DFT results

a-HfO2 (6.7 OH/nm²), reaction O-H* + Hf(OiPr)4 → O-Hf(OiPr)3* + iPrOH (Hf(OiPr)4 = tetraisopropoxohafnium) at a full inhibitor layer of aniline (bound by aniline + OH* → C6H6N* + H2O; 4.2 per nm²), A = 1.19 nm², P = 10 Pa by transition-state theory on r²SCAN+rVV10 (remark: not checked against measurements; a surface atom is drawn up, over an unknown barrier; an unconfirmed saddle; crowded by its periodic images; one patch of a glass that a learned potential made; with estimated vibrations) → log10 of the net rate per site in s⁻¹, ignoring competing reactions (150 °C) -13.2, log10 of the net rate per site in s⁻¹, ignoring competing reactions (250 °C) -11.7, log10 of the net rate per site in s⁻¹, ignoring competing reactions (350 °C) -10.7